monoclinic Sr6GeN2 in C2/m; r²SCAN+SOC (remark: doubtful: it includes the strain energy of another functional's geometry); heat of formation: -0.6 eV atom⁻¹
monoclinic Ga5AlN4As2 in Cm, P substitutional on N (P_N) (site 2 of 4), 1/12 substitution; PBEsol; substitution energy E_sub: -0.2 eV
B2 PdCu in Pm-3m, As substituting for Pd, 1 in 16; BEEF-vdW (remark: doubtful); density of states within about 0.4 eV of the Fermi energy: 0.621 states/eV per atom
monoclinic PtNi2 in C2/m, (100) face, 11.6 Å slab; PBEsol; total magnetic moment per atom: 0.6 μ_B/atom
LaAuBi in P63/mmc, neutral Bi vacancy, 36-atom cell, from the pure elements; PET-OMat-S+D3(BJ) (machine-learned potential); formation enthalpy: 2.1 eV
tetragonal Mg2Ir5B2Ge in P4/mbm; LDA; density of states within about 0.4 eV of the Fermi energy: 0.172 states/eV per atom
rhombohedral YPt2Pd3 in R-3m, (0001) face, 14.0 Å slab; vdW-DF3-opt1; density of states within about 0.2 eV of the Fermi energy: 0.847 states/eV per atom
rock-salt HfC in Fm-3m, neutral N interstitial (N_i), 54-atom host supercell, C-rich regime; PBEsol; formation enthalpy: 3.0 eV
orthorhombic Cd2HgTe3 in Pmn21, (100) face, 9.2 Å slab; HSE06; ionization potential: 5.6 eV
orthorhombic SrPtH4 in Immm, (001) face, 7.0 Å slab; HSE06; ionization potential: 6.8 eV
monoclinic BiTeS in C2/m, (110) face, 4.1 Å slab; optPBE-vdW; E_vac − E_CBM: 4.2 eV
tetragonal TiMoCo6 in P4/mmm, Fe substitutional on Co (Fe_Co) (next to 8 Co, 2 Mo and 2 Ti), 1/24 substitution; r²SCAN (remark: doubtful: the cells may be in different spin or electronic states, so their differences needn't come from the stated change); unit-cell edge length a: 3.580 Å; unit-cell edge length c: 7.119 Å; average bond length at the dopant site (12 nearest neighbors): 2.540 Å; atomic volume change ΔΩ/Ω_0: 2.319 %